Simulation summary

Within r²SCAN+rVV10, a surface Al atom (bonded to 3 O, and to Br of the adsorbate; 0.2 Å above the adsorbate-free surface's top heavy atom) beside intact adsorbed Br2 on bare α-Al2O3(0001) (coverage 0.73 per nm²) is found to have a shortest bond length Al-O of 1.69 Å, a longest bond length Al-O of 1.73 Å and a bond length Al-Br (to the adsorbate) of 2.51 Å.